DFT results

Q: What does r²SCAN with HSE06 band edges give for β-Ga2O3(001) covered by CrB (remark: this method failed its lab check)?
A: The φBn is 0.38 eV and the φBp is 3.81 eV.

Q: What does r²SCAN with HSE06 band edges give for AlSb(110) covered by Y3Si5 (remark: this method failed a lab check: a barrier's change between two contacts on one III–V crystal; this method failed a lab check: a barrier's change between two nitrides or other such compounds on Si or Ge)?
A: The φBn is 0.93 eV and the φBp is 0.64 eV.

Task: estimate the r2SCAN result for an a-La0.5Si0.5O1.07N0.46/GaN gate stack (remark: a learned potential made the glass).
Answer: density of the insulating layer 4.672 g/cm^3 and insulator's high-frequency relative permittivity ε∞ 3.770

Task: estimate the HSE06 result for Si(001)/HfSi2(010) heterointerface with C atoms occupying Si sites (areal density 1.69 × 10¹⁴ cm⁻²) (remark: another sort of site lies lower; a lone dopant may differ; an idealized interface; the same calculation in r2SCAN failed its lab check).
Answer: n-SBH shift relative to the undoped interface 0.12 eV

Q: What does r²SCAN+rVV10 with HSE06 band edges give for orthorhombic In4Se3(010) on top of tetragonal Mg2NF(001)?
A: The valence band offset of In4Se3 with respect to Mg2NF is 1.60 eV and the conduction band offset of In4Se3 with respect to Mg2NF is -1.45 eV.

Q: What does r²SCAN+rVV10 give for P-3m1 PtSe2(0001) on R-3m RbErS2(10-14) (remark: this method failed a lab check: work of separation)?
A: The ideal work of separation is 0.32 J/m^2.

Q: What does r²SCAN+rVV10 give for Pmmn Cu3Al(001) on P21/c MoO2(010)?
A: The ideal work of separation is 1.55 J/m^2, the minimum atom–atom distance between film and substrate is 1.77 angstrom and the contact potential difference is -1.70 eV.

Q: What does r²SCAN+rVV10 with HSE06 band edges give for an orthorhombic Ni2Si(001)/GaSe(0001) [P-6m2] stack (remark: this method failed a lab check: a barrier's change between two metals on one substrate)?
A: The φBn is 0.57 eV and the φBp is 1.21 eV.

Task: estimate the r²SCAN+rVV10 with HSE06 band edges result for Pm-3m HfRu(110) on Pnma NaMgF3(001) (remark: this method failed a lab check: a barrier's change between two metals on one substrate).
Answer: φBn 2.59 eV and φBp 7.02 eV

Q: What does r2SCAN give for GaAs(110) covered by NbPd3?
A: The interface energy is 0.63 J/m^2.

Task: estimate the r²SCAN+rVV10 with HSE06 band edges result for rhombohedral Al2O3(01-12) on top of rhombohedral CdCN2(01-12).
Answer: valence band offset of Al2O3 with respect to CdCN2 -1.58 eV and conduction band offset of Al2O3 with respect to CdCN2 3.02 eV

Q: What does r²SCAN+rVV10 with HSE06 band edges give for an orthorhombic ZrSi2(021)/hexagonal WSe2(0001) stack (remark: this method failed a lab check: a barrier's change between two metals on one substrate)?
A: The φBn is 1.02 eV and the φBp is 0.40 eV.